Simulation summary

According to hybrid DFT (HSE06), N on Si's site next to interstitial O in diamond cubic Si (Fd-3m) (charge 0, spin 1/2, about C1 symmetry, nucleus: Si with 4 Si at 2.35 to 2.36 Å, 3.73 Å from the atom with the most spin) (remark: the isotropic part lacks core polarization) has an isotropic hyperfine constant a(²⁹Si) of -33.4 MHz and an anisotropic ²⁹Si hyperfine constant b (A∥ = a + 2b) of -3.92 MHz.